Compound; Symmetry; Case; Functional; Result
ZrO(SeO3); Pnma; -; r2SCAN+D4; net moment 0.00 μB/atom
InGeSiP; Pmm2; -; r2SCAN+rVV10; net moment 0.00 μB/atom
InGa4S5; Pnnm; temperature: 300; r2SCAN+rVV10; "share of the heat-carrying phonons' scattering that is by four-phonon collisions at 300 K by the Boltzmann equation in r2SCAN 7.0 %; free path beyond which half of the heat is carried at 300 K by the Boltzmann equation in r2SCAN 65.7 nm"
PtSbAs; P213; -; HSE06; calculated band gap 0.40 eV
ScCoSb; F-43m; -; r²SCAN; bulk modulus 93 GPa
CsKIn2Sb8; C2; -; r2SCAN+rVV10; "density 5.00 g/cm³; energy above competing phases 39 meV/atom; cohesive energy 2.71 eV/atom"
As2O2S; P1; (010) surface; r2SCAN+rVV10; surface energy 0.13 J/m2
Zn7Al2(Br2)2(OH)14Cl2F4; P-1; -; r2SCAN+rVV10; "shear modulus 12 GPa; Young's modulus 34 GPa"